Calculated properties

When hexagonal Hf6ZrTi2 intermetallic (P6/mmm, hexagonal) is calculated with DFT-PBEsol, the lowest ω_opt(Γ) (< 0 if imaginary) is 47.90 cm-1.
We ran DFT-PBEsol on monoclinic Cd5SSeTe3 (Cm, monoclinic) and found that its lowest ω_opt(Γ) (< 0 if imaginary) is 29.55 cm-1.
We ran SevenNet-0 (machine-learned potential) on tetragonal Ti3RhZn2 intermetallic (P4mm, tetragonal) and found that its lowest ω_opt(Γ) (< 0 if imaginary) is 79.72 cm-1.
When orthorhombic Sn3PdPt2La2Ca (Amm2, orthorhombic) is calculated with PET-OMat-S (machine-learned potential), the lowest ω_opt(Γ) (< 0 if imaginary) is 69.82 cm-1.
We ran SevenNet-l3i5 (machine-learned potential) on rhombohedral Y4PdCu2Zn intermetallic (R-3m, rhombohedral) and found that its lowest ω_opt(Γ) (< 0 if imaginary) is 39.74 cm-1.
We ran MACE-MPA-0 (machine-learned potential) on La4Pd2Ag5 (P2/m) and found that its lowest ω_opt(Γ) (< 0 if imaginary) is 45.18 cm-1.
When InGeS3 (C2/m) is calculated with MACE-MPA-0+D3(BJ) (machine-learned potential), the lowest ω_opt(Γ) (< 0 if imaginary) is 24.71 cm-1.
When tetragonal Hf2AgCu intermetallic (P4mm, tetragonal) is calculated with MACE-MPA-0 (machine-learned potential), the lowest ω_opt(Γ) (< 0 if imaginary) is 101.5 cm-1.
When rhombohedral Ir2CoAl4 intermetallic (R-3m, rhombohedral) is calculated with SevenNet-l3i5 (machine-learned potential), the lowest ω_opt(Γ) (< 0 if imaginary) is 69.18 cm-1.
We ran SevenNet-0 (machine-learned potential) on tetragonal TiPtNiZn intermetallic (I-4m2, tetragonal) (remark: doubtful: it relaxed to a cell whose proportions differ from the given one's by over 8%) and found that its lowest ω_opt(Γ) (< 0 if imaginary) is 74.13 cm-1.
When tetragonal Pd2La3Si2N3 (I4/mmm, tetragonal) is calculated with DFT-PBEsol, the lowest ω_opt(Γ) (< 0 if imaginary) is 79.54 cm-1.
We ran DFT-PBEsol on orthorhombic Ti2VSi6 (titanium vanadium silicide) (C222, orthorhombic) and found that its lowest ω_opt(Γ) (< 0 if imaginary) is 130.0 cm-1.
We ran DFT-PBEsol on tetragonal Sc2NbZn intermetallic (P4/mmm, tetragonal) and found that its lowest ω_opt(Γ) (< 0 if imaginary) is 119.0 cm-1.
We ran rVV10 on monoclinic NbMn2S6 (niobium manganese sulfide) (C2/m, monoclinic) and found that its lowest ω_opt(Γ) (< 0 if imaginary) is -50.87 cm-1.
When Mn3B2 (P4/mbm) is calculated with DFT-PBEsol, the lowest ω_opt(Γ) (< 0 if imaginary) is 203.0 cm-1.
When Ti2CuAl4 (R3m) is calculated with PET-MAD-S 1.6 (machine-learned potential), the lowest ω_opt(Γ) (< 0 if imaginary) is 53.65 cm-1.
We ran PET-OMat-S (machine-learned potential) on LaPtGeSi (P21/m) and found that its lowest ω_opt(Γ) (< 0 if imaginary) is 52.58 cm-1.
When trigonal Ca2MgO3 (calcium magnesium oxide) (P-3m1, trigonal) is calculated with rigid-ion Morse (force field), the lowest ω_opt(Γ) (< 0 if imaginary) is 158.8 cm-1.
We ran DFT-PBEsol on HfZrGe2 (Pmc21) and found that its lowest ω_opt(Γ) (< 0 if imaginary) is 93.00 cm-1.
We ran DFT-PBEsol on monoclinic Zr2AlSi2 (zirconium aluminum silicide) (C2/c, monoclinic) and found that its lowest ω_opt(Γ) (< 0 if imaginary) is 132.5 cm-1.
When monoclinic HfTiSnS6 (hafnium titanium tin sulfide) (Cm, monoclinic) is calculated with PET-OMat-S+D3(BJ) (machine-learned potential), the lowest ω_opt(Γ) (< 0 if imaginary) is -42.47 cm-1.
We ran PET-MAD-S 1.6 (machine-learned potential) on orthorhombic Sc6Cu5Zn intermetallic (Cmmm, orthorhombic) and found that its lowest ω_opt(Γ) (< 0 if imaginary) is 64.17 cm-1.
We ran DFT-PBEsol on tetragonal Y5Ag intermetallic (P4/mmm, tetragonal) and found that its lowest ω_opt(Γ) (< 0 if imaginary) is 59.22 cm-1.
When tetragonal MgY2Au intermetallic (P4/mmm, tetragonal) is calculated with MACE-MPA-0 (machine-learned potential), the lowest ω_opt(Γ) (< 0 if imaginary) is 70.70 cm-1.
We ran DFT-PBEsol on tetragonal Ag3Cu4 intermetallic (I4/mmm, tetragonal) and found that its lowest ω_opt(Γ) (< 0 if imaginary) is 71.49 cm-1.
When monoclinic CaMg2Zn9 intermetallic (C2/m, monoclinic) is calculated with DFT-PBEsol (remark: doubtful: it relaxed to a cell whose proportions differ from the given one's by over 8%), the lowest ω_opt(Γ) (< 0 if imaginary) is 76.96 cm-1.
When SrCuO6I (P312) is calculated with SevenNet-l3i5 (machine-learned potential), the lowest ω_opt(Γ) (< 0 if imaginary) is 108.1 cm-1.
When orthorhombic ScNbCo2Sb2 (scandium niobium cobalt antimonide) (Pmn2_1, orthorhombic) is calculated with PET-OMat-S (machine-learned potential), the lowest ω_opt(Γ) (< 0 if imaginary) is 96.32 cm-1.
When monoclinic Sr3NiAu intermetallic (C2/m, monoclinic) is calculated with DFT-PBEsol, the lowest ω_opt(Γ) (< 0 if imaginary) is 18.18 cm-1.
We ran DFT-PBEsol on cubic ZrIrCuAl intermetallic (F-43m, cubic) and found that its lowest ω_opt(Γ) (< 0 if imaginary) is 95.10 cm-1.
When tetragonal V7Rh intermetallic (I4/mmm, tetragonal) is calculated with DFT-PBEsol, the lowest ω_opt(Γ) (< 0 if imaginary) is 161.3 cm-1.
We ran PET-OMAD-S (machine-learned potential) on orthorhombic Al3Ga2As3Sb2 (Imm2, orthorhombic) and found that its lowest ω_opt(Γ) (< 0 if imaginary) is 51.90 cm-1.